Calculated properties

Formula; Symmetry; Functional; Bulk modulus [GPa]
Sc2NiAl8; P4/mmm; r2SCAN; 101
Hf3Ta2Ge3; P63/mcm; r2SCAN+rVV10; 167